DFT results

compound; system; theory; remark; result
clean Pt(111) surface; "Cl atom (in Cl3Hf; bonded to Hf, and to Pt of the surface) of the adsorbed product of the step HfCl4 → HfCl3* + Cl*, surface coverage 0.94 nm⁻²"; PBEsol ΔSCF on r²SCAN+rVV10 geometries; "not checked against measurements; the program warned about the relaxation's electronic state; the product may have lower forms"; core-level Cl 2p3/2 binding-energy shift (relative to Cl bonded to Hf in gaseous HfCl4, after adding the adsorbate-free surface's work function) -2.24 eV
isolated slab with 8 metal-atom layers built from bulk P21/c ZrO2 in the (011) orientation; in-plane lattice: relaxed, reference area: as cut, surfaces: bare; r²SCAN+rVV10; not checked against measurements; "mean cation Bader charge in cation layer 1 (counted from the surface, mean of both faces) 2.60 e; mean cation Bader charge in cation layer 2 (counted from the surface, mean of both faces) 2.66 e; mean cation Bader charge in cation layer 3 (counted from the surface, mean of both faces) 2.67 e; mean cation Bader charge in cation layer 4 (counted from the surface, mean of both faces) 2.67 e"
aqueous conversion of [Ce(SO4)2(OH)(H2O)5]²⁻ (dodecahedral, doublet, ligand bound by 2 sulfuryl O) to [Ce(SO4)2(OH)(H2O)4]²⁻ (dodecahedral, doublet, ligand bound by 3 sulfuryl O); "balanced by liquid water; ligand, in any protonation state: sulfate"; ωB97M-V/SMD//B3LYP-D4 with 12 explicit outer waters and a learned potential's vibrations; "not checked against measurements; unsure by about 10 kJ/mol"; standard Gibbs energy change at 25 °C 16.0 kJ/mol
HfOF2 (amorphous); ligand transfer F* + Hhfac → hfac* + HF, which hands hfac to a top Hf atom (originally bonded to 6 F), periodic surface cell, 1.39 nm² in area; RPBE//r²SCAN+rVV10; "r2SCAN+rVV10 missed its lab check on barriers; a higher saddle may lie on the way; one site of one small amorphous model; the barrier may be largely the molecule's release from another site"; "activation barrier (from the adsorbed state) 1.23 eV; transition-state energy (relative to the separated reactants) 1.21 eV; reverse barrier (from the adsorbed products) 0.21 eV; overall barrier (largest rise from any state to a later one, desorption included) 1.23 eV"